First-principles data

a shorted capacitor of polar (Pca21) Hf0.5Zr0.5O2 (001) between Ti-ended TiN(111) electrodes, 8 cation planes thick, ordered alloy, rock-salt TiN strained to fit the film, abrupt single-domain model, polarization counted from cubic fluorite, with 1/2 O removed and 1/2 F added for each outermost cation at its top interface, polarized toward the top interface
functional: PBEsol on r2SCAN+rVV10 geometries
remark: not checked against measurements; the reference film became distorted at an interface; includes any change in the interface's reconstruction
energy change from the stoichiometric interface (relative to O2 and F2 at 0 K, uncorrected): 0.75 eV per O replaced

ferroelectric Pca2_1 Hf$_{0.5}$Zr$_{0.5}$O$_2$(001) film sandwiched between O-terminated RuO$_2$(100) electrodes under short-circuit conditions, 8 cation planes thick, ordered alloy, rutile RuO2 strained to fit the film, abrupt single-domain model, polarization counted from cubic fluorite, with 1/2 O removed and 1/2 N added for each outermost cation at its top interface, polarized toward the top interface
functional: PBEsol with a finer k-mesh on r2SCAN+rVV10 geometries
remark: not checked against measurements; an electrode reconstructed; an energy is sensitive to spin; the film became distorted at an interface; the reference film became distorted at an interface; includes any change in the interface's reconstruction
energy change from the stoichiometric interface (relative to O2 and N2 at 0 K, uncorrected): 2.93 eV per O replaced

shorted Hf$_{0.5}$Zr$_{0.5}$O$_2$ FeCAP (Pca21 phase, (001) orientation) with RuAl(110) on both sides, 8 cation planes thick, ordered alloy, CsCl-type RuAl strained to fit the film, abrupt single-domain model, polarization counted from cubic fluorite, with 1/2 O removed and 1/2 N added for each outermost cation at its top interface, polarized toward the top interface
functional: PBEsol with a finer k-mesh on r2SCAN+rVV10 geometries
remark: not checked against measurements; includes any change in the interface's reconstruction
energy change from the stoichiometric interface (relative to O2 and N2 at 0 K, uncorrected): 2.25 eV per O replaced

a shorted capacitor of polar (Pca21) ZrO2 (001) between W(110) electrodes, 8 cation planes thick, bcc W strained to fit the film, abrupt single-domain model, polarization counted from cubic fluorite, with 1/2 O removed and 1/2 N added for each outermost cation at its top interface, polarized toward the top interface
functional: LDA on r2SCAN+rVV10 geometries
remark: not checked against measurements; includes any change in the interface's reconstruction
energy change from the stoichiometric interface (relative to O2 and N2 at 0 K, uncorrected): 1.85 eV per O replaced

ferroelectric Pca2_1 Hf$_{0.5}$Zr$_{0.5}$O$_2$(001) film sandwiched between O-terminated IrO$_2$(100) electrodes under short-circuit conditions, 8 cation planes thick, ordered alloy, rutile IrO2 strained to fit the film, abrupt single-domain model, polarization counted from cubic fluorite, with 1/2 O removed and 1/2 F added for each outermost cation at its top interface, polarized toward the top interface
functional: LDA on r2SCAN+rVV10 geometries
remark: not checked against measurements; an electrode reconstructed; the film became distorted at an interface; the reference film became distorted at an interface; includes any change in the interface's reconstruction
energy change from the stoichiometric interface (relative to O2 and F2 at 0 K, uncorrected): -0.58 eV per O replaced

shorted FeCAP made of (001)-oriented Pca21 HfO$_2$ and Mo(110) electrodes, 8 cation planes thick, bcc Mo strained to fit the film, abrupt single-domain model, polarization counted from cubic fluorite, with 1/2 O removed and 1/2 N added for each outermost cation at its top interface, polarized toward the top interface
functional: RPBE on r2SCAN+rVV10 geometries
remark: not checked against measurements; includes any change in the interface's reconstruction
energy change from the stoichiometric interface (relative to O2 and N2 at 0 K, uncorrected): 2.19 eV per O replaced